First-principles data

At the r2SCAN meta-GGA level, an extra Y atom in hydrogenated amorphous silicon carbide (SiC:H) with 42% H (defect charge +3, EF at mid-gap, mean over cells (lowest-energy site in each)) (remark: not checked against measurements; the glass is a bond-switching model; the glass settled further in some cells) shows a solution energy referenced to bulk Y of 4.07 eV and a solution energy relative to a free Y atom of -0.05 eV.
At the optB86b-vdW on r2SCAN geometries level, rhodium substituting for nitrogen in hexagonal niobium mononitride (space group P6̄m2, no. 187) (remark: not checked against measurements) shows a defect formation energy of dissolved Rh, chemical potentials set by bulk Rh and N₂ of 8.77 eV.